{"compound": "RbSrH2F", "space_group": "P4/mmm", "method": "r2SCAN-L", "ΔEf [eV per atom]": -1.5}
{"compound": "Al3As2Sb", "space_group": "Imm2", "method": "LDA", "remark": "doubtful: it includes the strain energy of another functional's geometry", "ΔEf [eV per atom]": -0.3}
{"compound": "Li-Au-Al compound LiAu5Al", "space_group": "P4/mmm", "method": "LDA", "remark": "doubtful: it includes the strain energy of another functional's geometry", "ΔEf [eV per atom]": -0.3}
{"compound": "LaLiO2 (lanthanum lithium oxide)", "space_group": "P63/mmc", "method": "LDA", "remark": "doubtful: it includes the strain energy of another functional's geometry", "ΔEf [eV per atom]": -3.0}